DFT results

TiMoRe2 in Fm-3m was studied in r²SCAN+SOC, where its DOS within ~0.2 eV of E_F equals 0.305 states/eV per atom and its ⟨v_F⟩ equals 3.580 10⁵ m/s.
Within DFT-PBEsol, a neutral Ti vacancy (site 1 of 3) in monoclinic Ti5C2N3 in C2/m (30-atom cell, from the pure elements) is found to have an E_f of 5.41 eV.
Within DFT-PBE, a (10-10) slab of delta′-niobium mononitride (10.2 Å film) (remark: doubtful: it includes the strain energy of another functional's geometry) is found to have a surface formation energy of 2.18 J/m2.
tetragonal InBSb2 in P-4m2 was studied in revTPSS, where its DOS within ~0.4 eV of E_F equals 0.157 states/eV per atom.
Within PET-OMat-S (machine-learned potential), a (11-20) slab of trigonal TiCuAl3 in P3m1 (4.2 Å film) is found to have a surface formation energy of 1.22 J/m2.
The (11-20) surface of GeSiCSn in R3m (7.5 Å film) was studied in DFT-PBE, where its E_vac − E_CBM equals 4.29 eV.
A two-dimensional crystal of monoclinic ordered BiSbSe1.5Te1.5 in Cm (1 layer) was studied in RPBE+D3 (remark: doubtful: it includes the strain energy of another functional's geometry), where its formation energy from the elements equals -0.18 eV per atom.
A (10-10) slab of hexagonal zirconium mononitride in P6_3/mmc (11.0 Å film) was studied in DFT-PBE, where its DOS within ~0.2 eV of E_F equals 0.396 states/eV per atom.
A S-for-Se substitution (next to 1 Mg and 3 Y) in tetragonal ordered Y2Mg0.5Zn0.5Se4 in I-4m2 (1 in 16) was studied in DFT-PBE, where its lattice parameter a equals 8.185 Å, its c equals 11.57 Å, its mean dopant–neighbour distance over the 4 closest atoms equals 2.689 Å and its ΔV_atom/V_atom equals -0.866 %.
A Bi-for-Te substitution in trigonal Cd3S2Te in P3m1 (under -3% of biaxial strain in the (0001) plane (on the ordered crystal's own axes), 1 in 4) was studied in DFT (LDA), where its lattice parameter a equals 4.100 Å, its c equals 10.80 Å, its mean dopant–neighbour distance over the 4 closest atoms equals 2.768 Å and its ΔV_atom/V_atom equals 0.883 %.
Within PET-OMat-S (machine-learned potential), a (001) slab of cubic W4GaS8 in F-43m (14.7 Å film) is found to have a surface formation energy of 0.42 J/m2.
A thin film exposing the (11-20) face of cadmium sulphide (about 8 Å thick) was studied in DFT-PBE, where its theoretical E_g (direct) equals 1.840 eV.
Within MACE-MPA-0 (machine-learned potential), the (101) surface of Y2BiO2 in I4/mmm (11.1 Å film) is found to have a surface formation energy of 0.66 J/m2.
rhombohedral PbSc2SnO6 in R3 was studied in DFT (LDA), where its hole eff. mass (directional harmonic avg.) equals 2.640 mₑ.
The (110) surface of NaLiSiH6 in F-43m (10.0 Å film) was studied in DFT-PBE, where its E_vac − E_CBM equals 3.00 eV.
Within PBE+D3(BJ), a thin film exposing the (110) face of AuMg (about 9 Å thick) is found to have a DOS within ~0.2 eV of E_F of 0.326 states/eV per atom.